First-principles data

1. MnPd4CuGa2 (space group #123), at 1.5 GPa: v2-sregTM magnetic moment 0.00 Bohr magnetons per atom
2. RuPd3Co2 (space group P3m1): PBEsol magnetic moment 0.60 Bohr magnetons per atom
3. Cs2PbCrCl6 (space group Fm-3m), spins ferromagnetic: PBEsol magnetic moment 0.40 Bohr magnetons per atom
4. ZrVF6 (space group #139): r2SCANh magnetic moment 0.00 Bohr magnetons per atom
5. VCo2Pt (space group #123): r2SCAN-L (remark: doubtful) magnetic moment 0.22 Bohr magnetons per atom
6. ZnRhCo2C (space group P4/mmm): LDA magnetic moment 0.18 Bohr magnetons per atom
7. cubic Laves phase EuRh2, -3.6% biaxial strain in the (001) plane: PBEsol magnetic moment 2.10 Bohr magnetons per atom
8. Fe2AgGa3 (space group P4/mmm), spins ferromagnetic: PBEsol+SOC magnetic moment 0.13 Bohr magnetons per atom
9. FePd3Cu (space group #63): r2SCAN magnetic moment 0.83 Bohr magnetons per atom
10. ordered Co2Sn0.5Ge0.5 (space group #26): WC magnetic moment 0.42 Bohr magnetons per atom
11. LiSc2OsO6 (space group #14), +0.5% biaxial strain in the (001) plane: r2SCAN magnetic moment 0.30 Bohr magnetons per atom
12. NbMo4Co (space group F-43m): HSE06 (remark: not the ground state) magnetic moment 0.54 Bohr magnetons per atom